First-principles data

Q: What does WC give for Sn2GeSi5 (P1) (remark: doubtful: the gap is so narrow that the bands may be crossed or inverted)?
A: The calculated band gap is 0.09 eV.